Simulation summary

Crystal  Symmetry  System  Method  Remark  Result
Cu2O(100) with a bridging OH density of 5.6 nm⁻², as a model of the native oxide on Cu  -  reaction Hacac → acac* + H* (by O-H scission; Hacac = acetylacetone (enol)), in-plane cell area 1.43 nm², pressure of the gas 10 Pa  transition-state theory on HSE06-D3(BJ)//r²SCAN+rVV10  r2SCAN+rVV10 missed its lab check on sticking probabilities; the product can fall back, so it assumes a further step that takes 1 s; with estimated vibrations  lg(r_net / s⁻¹) per site, competing pathways excluded, T = 150 °C -3.3; lg(r_net / s⁻¹) per site, competing pathways excluded, T = 250 °C -5.1; lg(r_net / s⁻¹) per site, competing pathways excluded, T = 350 °C -6.5; lg(r_net / s⁻¹) per site, competing pathways excluded, T = 450 °C -7.4
short-circuited NiSi2/o-ZrO2/NiSi2 heterostructure (polar Pca2_1 phase, Si-terminated electrodes, all layers (001)-oriented)  -  8-cation-plane slab, NiSi2 in the fluorite structure epitaxially strained to the slab, atomically abrupt contacts, no domain walls, zero of polarization at cubic fluorite  r²SCAN+rVV10  not checked against measurements; the electrode is strained by up to 5.8%; an electrode reconstructed  Ez in the film (+z along the out-of-plane polarization) -1.0 MV/cm
m-hafnium dioxide  -  Te-for-O substitution (Te_O), oxygen site having 3 hafnium neighbours, mean distance 2.08 Å, excess of spin-up over spin-down worth 0 μB at charge 0 and 1 μB at charge -1  HSE06  -  mass-weighted displacement ΔQ between charge states 0 and -1 2.51 amu^½ Å; maximum ionic displacement between the 0 and -1 charge states 0.18 Å
Mo(110), with half a layer of O in threefold hollows (2×1)  -  In atom (in CH3In; bonded to C, and to 3 Mo of the surface) of reacted InMe3 (split into CH3In (on Mo) and 2 × CH3 (on Mo)), coverage 0.89 per nm²  RPBE ΔSCF on r²SCAN+rVV10 geometries  not checked against measurements; other products may be lower  core-level In 3d5/2 binding-energy shift (relative to In bonded to 3 C in gaseous InMe3, after adding the adsorbate-free surface's work function) -0.95 eV
a free-standing (001) film of 10 cation layers cut from rutile (P42/mnm) TiO2  -  2×2 cell, with 12 H2O taken up on each face per 84 Å² cell  r²SCAN+rVV10  not checked against measurements; some molecules are loosely bound and turn easily; sensitive to the arrangement of H  out-of-plane distance between metal-ion layers 1 and 2, numbered from the termination with the higher vacuum level 1.537 Å; out-of-plane distance between metal-ion layers 2 and 3, numbered from the termination with the higher vacuum level 1.429 Å; out-of-plane distance between metal-ion layers 3 and 4, numbered from the termination with the higher vacuum level 1.519 Å; out-of-plane distance between metal-ion layers 4 and 5, numbered from the termination with the higher vacuum level 1.436 Å; out-of-plane distance between metal-ion layers 5 and 6, numbered from the termination with the higher vacuum level 1.515 Å; out-of-plane distance between metal-ion layers 6 and 7, numbered from the termination with the higher vacuum level 1.435 Å
a-InGaZnO (In:Ga:Zn = 2:1:1)  -  O atom (bonded to 2 In, 1 Ga and 1 Zn; 3.00 Å from the defect) at interstitial H (charge -1; as a hydroxyl; nearest metals Zn at 2.5 Å, Zn at 2.6 Å, Ga at 2.7 Å, In at 2.8 Å and Ga at 3.0 Å)  r²SCAN  not checked against measurements; a learned potential made the glass; the structure isn't a minimum in HSE06; metals trap two of the electrons, and in HSE06 such forms are almost never as stable as charge +1; includes a lasting rearrangement of the glass; without the cell's charged background, about 0.2 eV higher per unit of positive charge; with the core hole its sign may differ  O 1s binding energy shift in the initial-state approximation, relative to the O mean in the pristine film 0.69 eV; O 1s binding energy shift in the initial-state approximation, relative to the same atom without the defect 0.31 eV
oxygen vacancy (V_O) close to the interface between amorphous SiO2 and amorphous InGaZnO4 (model 2)  -  0.5 Å into the amorphous InGaZnO4 from interface 1, total charge +1, reaction: H in the O vacancy → the vacancy + H on a nearby anion  r²SCAN  one path at one site in one model; only H's modes are counted; not checked against measurements  ZPE correction to the forward barrier (H) -0.103 eV; ZPE(TS) − ZPE(initial state), D isotope -0.073 eV; ΔE_ZPE,rev (H) -0.193 eV; ZPVE correction to the reverse reaction barrier with D -0.136 eV; ZPE correction to ΔE_rxn with ordinary hydrogen (protium) 0.089 eV; ΔZPE of reaction for D 0.063 eV
the reaction cod* + O* → cyclo[CCH2CH2CHCHCH2CH2CH]* + OH* on Ir(211)  -  cod: 1,5-cyclooctadiene  optB88-vdW//rev-vdW-DF2  the same calculation in rev-vdW-DF2 missed its lab check  activation energy relative to the separately adsorbed reactants 1.62 eV
carborundum  P63mc  Na interstitial at the Si-core 30° basal Shockley partial dislocation, 4H polytype, Burgers vector 1/3⟨1-100⟩, line along ⟨11-20⟩, glide plane (0001), core structure: glide set, with its core atoms paired along the line, one defect per 12.3 Å of line  r²SCAN  this method missed its lab check in Si  defect–dislocation interaction energy, attraction counted as positive, Fermi energy 0.44 eV above the valence band edge 2.63 eV; defect–dislocation interaction energy, attraction counted as positive, Fermi energy 2.44 eV above the valence band edge 2.63 eV
bare Cu(111)  -  reaction HfCl4 → HfCl3* + Cl* at a full inhibitor layer of methanesulfonic acid (bound by MeSO3H → CH3SO3* + ½ H2; 5.4 per nm²), 1.48 nm² cell  optB88-vdW//r²SCAN+rVV10  not checked against measurements; the inhibitors move aside, over an unknown barrier; the reference layer relaxed to a lower form  reaction energy from the separated reactants to the adsorbed products -2.06 eV
IGZO  R3m  Ti at an interstitial site (Ti_i)  r²SCAN  the spin is unsure; a lower state may be missing; the guest may have taken a host atom's site  number of unpaired electrons (q = +4) 0.0
one adsorbed H atom on an Al(111) substrate  -  -  transition-state theory on r²SCAN+rVV10  this method missed its lab check on barriers  jump rate per path along the easiest diffusion direction at 25 °C 4.9e+10 s⁻¹; jump rate per path along the easiest diffusion direction at 100 °C 1.7e+11 s⁻¹; jump rate per path along the easiest diffusion direction at 250 °C 7.1e+11 s⁻¹
electron-induced dipolar dissociation of gaseous PHCl into Cl⁻ and PH⁺  -  -  CCSD(T)//ωB97X-D3(BJ)  not checked against measurements  thermochemical onset at 0 K 9.83 eV
α-phase Al2O3(0001) surface after hydroxylation, with an areal density of bridging OH of 15.3 nm⁻²  -  reaction O-H* + Ir(acac)3 → O-Ir(acac)2* + Hacac (first ligand exchange), lateral cell area of 1.37 nm²  HSE06-D3(BJ)//r²SCAN+rVV10  r2SCAN+rVV10 missed its lab check on barriers; a higher saddle may lie on the way  maximum uphill energy along the full pathway through desorption, from any state to any later one 2.89 eV
amorphous ternary oxide containing indium and zinc in a mole ratio of 1 to 2  -  O atom (neighbours Zn at 1.91 Å (which has 3 O), Zn at 1.92 Å (4 O), Zn at 2.05 Å (4 O), In at 2.13 Å (6 O); 2.56 Å from the defect) at an O vacancy holding one H (charge +1; as H on metal; the missing O was bonded to 2 In and 2 Zn; nearest metals Zn at 1.9 Å, In at 2.1 Å, In at 2.3 Å, Zn at 2.9 Å and Zn at 3.5 Å)  LAK ΔSCF on r²SCAN geometries  not checked against measurements; a learned potential made the glass; without the cell's charged background, about 0.2 eV higher per unit of positive charge  O 1s core-level shift (CLS) from the mean O binding energy in the pristine film 0.31 eV
amorphous In-Ga-Zn oxide (In:Ga:Zn = 1:4:1)  -  Zn atom (neighbours O at 1.88, 1.99, 2.10, 2.12 and 2.39 Å; H at 1.77 Å; nearest metal Ga at 2.70 Å; 1.77 Å from the defect) at an O vacancy holding two H (charge +1; as two H on metals; the missing O was bonded to 3 Ga and 1 Zn; nearest metals Ga at 1.8 Å, Ga at 2.0 Å, Ga at 2.4 Å, Zn at 2.5 Å and Ga at 3.5 Å)  LAK on r²SCAN geometries  a learned potential made the glass; the structure isn't a minimum in HSE06; the isotropic part lacks core polarization; this form is never the stable one in HSE06  Fermi contact term a_iso for ⁶⁷Zn -42.7 MHz; principal ⁶⁷Zn hyperfine coupling constant of smallest magnitude -20.6 MHz; principal value of A(⁶⁷Zn) with the second-largest magnitude -42.3 MHz; ⁶⁷Zn HFC tensor principal value of greatest magnitude -65.3 MHz